Formula  Symmetry  Case  Functional  Remark  Result
Ta2N  P-3m1  free-standing 0.58 nm diameter [2-1-10] nanowire, 6 atoms per repeat, as Ta4N2, 300 K, current along the wire  RPBE on rescaled r²SCAN geometries  not checked against measurements  ballistic-limit conductance (chemical potential shift Δμ = -0.2 eV) 3.65 G₀; ballistic-limit conductance (chemical potential shift Δμ = -0.1 eV) 3.99 G₀; ballistic-limit conductance (chemical potential shift Δμ = +0.1 eV) 5.49 G₀; ballistic-limit conductance (chemical potential shift Δμ = +0.2 eV) 6.51 G₀
m-HfO₂  -  niobium-fluorine pair (Nb_Hf–F_O), charge +1, spin 1/2, on the O site with 3 Hf at a mean 2.08 Å, about C1 symmetry, nucleus: Nb with 6 O at 1.99 to 2.21 Å and 1 F at 2.22 Å, part of the defect and with the most spin  DD-PBE0 on HSE06 geometries  -  net spin within the atom's Voronoi cell 0.783 electrons
clean Ir(111) surface  -  band of the Ir-F stretch of F bonded to Ir (one mode per cell) at the reacting site before the step F* + SiF3* → SiF4 (earlier: SiF4 dissociates at its bond to F), simulation cell of 1.0 nm²  rev-vdW-DF2  not checked against measurements  integrated IR absorption intensity per cell, polarised along the surface normal 15 km/mol
4H-SiC  -  carbon vacancy defect next to a vanadium-for-silicon substitution, 4H polytype, charge +2, spin 1/2, on the hexagonal site of C and the quasi-cubic site of Si, about Cs symmetry, nucleus: V with 3 C at 1.93 to 2.06 Å, part of the defect and with the most spin  DD-PBE0 on HSE06 geometries  not checked against measurements  ⁵¹V quadrupolar coupling constant 4.75 MHz
(101) surface of α-cristobalite SiO₂ with 4.9 Q³ silanols/nm²  -  band of the Si-O stretch of OH bonded to Si (mixed with the bend of OH bonded to Si; motion of the slab's own bonds; the higher in wavenumber of 2 such; one mode per cell) at the reacting site before the step O-SiMe3* + SiH2(NEt2)2 → O-SiH2(NEt2)* + SiMe3(NEt2) (earlier: SiMe3(NMe2) binds at O-H and loses NMe2 as HNMe2), simulation cell of 1.6 nm²  DFT-PBEsol  such values missed their lab check in r2SCAN+rVV10  harmonic vibrational frequency 928 cm^-1
reaction Ru(CH3C(CH)CHC(CH2)CH3)* → Ru* + CH3C(CH)CHC(CH2)CH3* on Ru(10-15) precovered with 13.3 O per nm²  -  A = 1.35 nm²  harmonic transition-state theory on RPBE//rev-vdW-DF2  the layer rearranges into a higher form than its reference, and a lower one may exist; the search may have missed a lower arrangement of the layer  log₁₀ of the forward rate constant k_f (s⁻¹) at 200 °C -46.5; log₁₀ of the forward rate constant k_f (s⁻¹) at 300 °C -36.1; log₁₀ of the forward rate constant k_f (s⁻¹) at 400 °C -28.7; log10 of the reverse rate constant in s⁻¹ at 300 °C, per site at unit coverages -17.6
C-type Y₂O₃  -  nitrogen-aluminum pair (N_O–Al_Y), charge state +2, total spin 1/2, Y site with CN = 6 (avg. Y–O 2.28 Å), point group ≈ C1  DD-PBE0 on HSE06 geometries  -  total spin population on the Al atoms 0.00 electrons; total spin population on the N atoms 0.77 electrons; total spin population on the O atoms 0.23 electrons; total spin population on the Y atoms 0.00 electrons
cleavage of AlCl₃* into AlCl₂* + Cl* on an Al₃Ti(110) slab terminated by Al and pre-covered by 3.6 N(CH₃)₂ per nm²  -  A = 1.4 nm²  harmonic transition-state theory on r²SCAN+rVV10//rev-vdW-DF2  the same calculation in rev-vdW-DF2 missed its lab check on clean surfaces' barriers; the barrier may be too high, as the path starts above the reactants' lowest state; may be too fast, as any rise to the separated fragments isn't counted  log₁₀ of the forward rate constant k_f (s⁻¹) at 200 °C -2.1; log₁₀ of the forward rate constant k_f (s⁻¹) at 300 °C 0.6; log₁₀ of the forward rate constant k_f (s⁻¹) at 400 °C 2.5; log10 of the probability of reaction per impinging gas molecule at 300 °C, provided the layer does not block it -0.5
Pt₂Al₃  P3̄m1, No. 164  isolated 0.42 nm thick (011̄2) slab, thickness of 6 atomic planes  RPBE on rescaled r²SCAN geometries  this method missed its lab check on elements' work functions  work function Φ 4.47 eV
single W adatom on Al-substituted Cu(111) (Al in 1/4 of the top layer)  -  -  transition-state theory on r²SCAN+rVV10  not checked against measurements; functionals disagree on its spin; the added element's arrangement is assumed  rate constant k_hop(25 °C) per path, easiest direction 2e+08 s⁻¹; rate constant k_hop(100 °C) per path, easiest direction 1.1e+09 s⁻¹; rate constant k_hop(250 °C) per path, easiest direction 8.5e+09 s⁻¹; rate constant k_hop(400 °C) per path, easiest direction 2.6e+10 s⁻¹
gas-phase dissociative ionization e⁻ + SiCl3(NMe2) → SiCl3 + NMe2⁺ (rearranged) + 2 e⁻  -  -  r²SCAN-D4//ωB97X-D3(BJ)  not checked against measurements  thermochemical onset at 0 K 9.76 eV
H-terminated Si(110) (apart from the reaction site)  -  band of the umbrella of CH3 bonded to Si (one mode per cell) at the reacting site after the step SiH3CH3(g) → SiH3* + CH3* (at two bonded surface atoms (bare Si and bare Si)), simulation cell of 1.3 nm²  DFT-PBEsol  the product may have lower forms  harmonic vibrational frequency 1190 cm^-1
hydroxylated h-La₂O₃(0001) with 10.0 OH/nm²  -  reaction OH* + HCOOH → O2CH* + H2O (surface group's replacement), surface supercell of 1.20 nm²  rev-vdW-DF2//r²SCAN+rVV10  not checked against measurements; no saddle was found; the product isn't quite the equation's  effective energy barrier including the desorption step (largest climb from any state to any later state) 0.36 eV
a free-standing (110) film of 8 cation layers cut from polar orthorhombic (Pca21) ZrO2  -  polar axis c, with 3 × (O replaced by 2 F) on each face per 37 Å² cell  one-shot HSE06 on r²SCAN+rVV10 orbitals and geometries  not checked against measurements; it may have no barrier to the lower form; only metastable; the k-mesh can miss a band edge  electron affinity from the bulk CBM, averaged over both surfaces 4.87 eV
alpha-Al2O3  R-3c  C on Al's site next to La on Al's site, charge -2, spin 1/2, about C1 symmetry  DFT-HSE06  -  total spin population on the Al atoms 0.04 electrons; total spin population on the C atoms 0.72 electrons; total spin population on the La atoms 0.01 electrons; total spin population on the O atoms 0.23 electrons
amorphous In-Ga-Zn oxide (In:Ga:Zn = 1:2:1)  -  O atom (neighbours Ga at 1.95 Å (which has 4 O), Zn at 2.07 Å (3 O), Zn at 2.09 Å (5 O), In at 2.11 Å (4 O); 2.42 Å from the defect) at an O vacancy (charge 0; the missing O was bonded to 1 In, 1 Ga and 1 Zn; nearest metals Ga at 1.6 Å, Zn at 1.8 Å, In at 2.5 Å, Zn at 3.2 Å and Ga at 3.3 Å), 1 eV broadening, energy scale calibrated to ZnO's measured peak  r²SCAN with a full core hole  such values missed their lab check; a learned potential made the glass  rising-edge energy at 0.25 Mb in the O K-edge absorption spectrum 531.18 eV; absorption-weighted mean photon energy ⟨E⟩ at the O K edge from 528 to 548 eV 538.57 eV; O K-edge XAS peak position (1st of 3 peaks) 531.6 eV; O K-edge NEXAFS peak energy (2nd peak out of 3) 534.8 eV; O K-edge XAS peak energy E_peak (3rd of 3) 541.1 eV